First-principles data

Task: estimate the transition-state theory on rev-vdW-DF2//r2SCAN+rVV10 result for the reaction [C6H14Si]H* + RuO4 → [C6H14Si]ORuO2(OH)* at a full inhibitor layer of butyl(dimethylamino)dimethylsilane (bound by SiMe2(nBu)(NMe2) + H* → SiC6H15* + C2H7N; 2.1 per nm²) on non-crystalline SiO2 with 4.1 surface OH groups per square nanometer (in-plane cell area 1.45 nm², pressure of the gas 10 Pa) (remark: not checked against measurements; one patch of a glass that a learned potential made; the slab has a lower form; with estimated vibrations).
Answer: Ea(from adsorbed state, 250 °C) in the Arrhenius rate law 0.88 eV, log10(k/s⁻¹) from the adsorbed state at 250 °C 4.2, log10 of the backward rate constant (s⁻¹) at 250 °C 0.9 and log10 of the forward turnover frequency in s⁻¹ at 250 °C, neglecting the reverse reaction -3.3